Calculated properties

r2SCAN+rVV10 gives the etch step (*O)3Si(OH) + HF(g) + H2O(g) → (*O)2SiF(OH) + *OH + H2O(g) (HF breaking the Si-O back bond, with H2O as the proton's relay) on amorphous SiO$_2$ surface with 1.4 free OH/nm² (initial d(Si-O) = 1.62, 1.63, 1.65, 1.66 Å at the reacting Si, 1.66 Å bond broken, cell area 1.45 nm²) (remark: this method missed its lab check on barriers; one patch of a glass that a learned potential made; one site of one small amorphous model; other bonds change too; the surface is metastable, as it has a lower form) a largest forward energy span between any two states of the reaction profile, including desorption of 0.70 eV.
r2SCAN+rVV10 predicts that the etch step *Hf + *OH + HF(g) → *Hf-F + H2O(g) (HF turning OH into H2O) on hydroxylated monoclinic HfO$_2$(001) surface bearing 7.6 bridging OH/nm² (1.06 nm² surface cell) (remark: not checked against measurements; a better way to the gas may need less; the barrier may be largely the molecule's release from another site) has an effective activation energy E$_a$,eff (largest uphill climb from any state to a later one, desorption included) of 0.67 eV.